First-principles data

1. aqueous [SeO3(OH)]⁻, tetrahedral, singlet: B3LYP-D4/C-PCM with no outer waters r(Se-oxo) 1.637 Å, bond distance between selenium and the hydroxyl oxygen 1.790 Å